Simulation summary

compound & case & method & remark & result \\
\hline
oxidation of the germanium model compound Ge(GeH$_{3}$)(OH)F–GeH$_{3}$ at its Ge–Ge bond with AcOOH in water & stepwise oxidation mechanism, 3 additional explicit waters, etchant concentration 1 mol/L & ωB97M-V/SMD//B3LYP-D4 & this method missed its lab check; probably too high, as this functional overestimates saddles with a long O-O bond & free energy of the second transition state (Ge–O bond forming, Ge–Ge and O–O bonds breaking, hydrogen transfer) with respect to the isolated reactants at 25 °C 105.5 kJ mol⁻¹ \\
the aqueous cleavage of the Si-O bond of Si(OH)2-O in the ring Si(OH)2O(SiH2O)4 (a cluster model of SiO2) by HF2⁻ with NH4⁺ & 3 further explicit waters, etchant at 1 mol/L, its parts already together, associative path & r²SCAN-D4/SMD//B3LYP-D4 & this method missed its lab check; in ωB97M-V/SMD it lies below a neighboring minimum, so is no barrier from that side & ΔG of TS2 vs. separated reactants (H transfer, 25 °C) 24.0 kJ mol⁻¹ \\
H$_{2}$F$_{3}$⁻ attack on a Si(CH$_{2}$SiH$_{3}$)(OH)$_{2}$-NHSiH$_{3}$ cluster representing SiCN with Si–N bond rupture in aqueous medium & plus 3 explicit H2O, etchant conc. 1 M, proceeding associatively & r²SCAN-D4/SMD//B3LYP-D4 & this method missed its lab check; in ωB97M-V/SMD it lies below a neighboring minimum, so is no barrier from that side & relative free energy of TS2 at 25 °C (Si-N cleavage, separated reactants taken as zero) -5.4 kJ mol⁻¹ \\
the aqueous cleavage of the Si-O bond of SiF3-OSiH3 (a cluster model of SiO2) by H2F3⁻ & 3 further explicit waters, etchant at 1 mol/L, associative path & ωB97M-V/SMD//B3LYP-D4 & this method missed its lab check & ΔG(TS2) vs. separated reactants (Si–F formation, 4 H transfers, 25 °C) 1.6 kJ mol⁻¹; ΔG(separated reactants → adduct Int2) at 25 °C -42.7 kJ mol⁻¹; Gibbs free energy of TS3 (Si-O bond cleavage) relative to the separated reactants at 25 °C -17.7 kJ mol⁻¹ \\
aqueous cleavage of the Si-O bond of Si(CH=CH2)(CH3)2-OSiH3 (a cluster model of a silylated oxide or low-k film) by HF & plus 3 explicit H2O, etchant conc. 1 M, proceeding associatively & ωB97M-V/SMD//B3LYP-D4 & this method missed its lab check; in ωB97M-V/SMD it lies below a neighboring minimum, so is no barrier from that side & free energy of the second transition state (Si–O bond breaking and 2 hydrogen transfers) with respect to the isolated reactants at 25 °C 93.5 kJ mol⁻¹ \\
HF-mediated Si–N bond breaking with H$_{3}$O⁺ participation in the Si(NHSiH$_{3}$)$_{2}$F-NHSiH$_{3}$ cluster model of SiN_x in aqueous media & 3 additional explicit water molecules, 1 M preassociated etchant, associative pathway & PBE0-D3(BJ)/SMD//B3LYP-D4 & this method missed its lab check; in ωB97M-V/SMD it lies below a neighboring minimum, so is no barrier from that side & ΔG of TS2 vs. separated reactants (H transfer, 25 °C) -12.4 kJ mol⁻¹ \\
oxidation of the Si-C bond in Si(OSiH$_{3}$)$_{2}$(OH)-CH$_{3}$ (a low-k organosilicate cluster model) by peroxyacetic acid in aqueous solution & stepwise oxidation mechanism, 3 additional explicit waters, etchant concentration 1 mol/L & ωB97M-V/C-PCM//B3LYP-D4 & this method missed its lab check; probably too high, as this functional overestimates saddles with a long O-O bond & Gibbs energy of the second transition state relative to the separated reactants (C-O forms, Si-C breaks, O-O breaks and 3 H transfers, 25 °C) 168.1 kJ/mol \\
aqueous-phase rupture of the Si–H bond of SiH$_{3}$-H by the OH⁻ anion, with the N(CH$_{3}$)$_{4}$⁺ cation & 3 additional explicit water molecules, 1 M preassociated etchant, associative pathway & LC-ωPBE-D3(BJ)/SMD//B3LYP-D4 & this method missed its lab check; no saddle was found, so a constrained structure stands in for it & relative free energy of TS2 at 25 °C (Si-H cleavage, separated reactants taken as zero) 48.9 kJ mol⁻¹ \\